MoHfN (No. 129), species: O2 by DFT (r2SCAN) -> exothermicity of the O2 uptake reaction 8.96 eV per molecule, first-step gravimetric O2 capacity 2.8 %
Pd4CuGa (C2/m), species: O2 by DFT (r2SCAN) -> exothermicity of the O2 uptake reaction 4.17 eV per molecule, first-step gravimetric O2 capacity 1.3 %
Sc2Zr3N4 (P-3m1), species: O2 by DFT (r2SCAN) -> exothermicity of the O2 uptake reaction 12.03 eV per molecule, first-step gravimetric O2 capacity 1.7 %
V2Ta2C3 (No. 12), species: O2 by DFT (r2SCAN) -> exothermicity of the O2 uptake reaction 8.31 eV per molecule, first-step gravimetric O2 capacity 1.4 %
Tc2MoB (No. 63), species: O2 by DFT (r2SCAN) -> exothermicity of the O2 uptake reaction 6.78 eV per molecule, first-step gravimetric O2 capacity 7.9 %
Li5Sr2Pd5 (Pmmm), species: O2 by DFT (r2SCAN) -> exothermicity of the O2 uptake reaction 11.51 eV per molecule, first-step gravimetric O2 capacity 1.3 %
Ca3Pd2 (R-3), species: O2 by DFT (r2SCAN) -> exothermicity of the O2 uptake reaction 12.02 eV per molecule, first-step gravimetric O2 capacity 4.8 %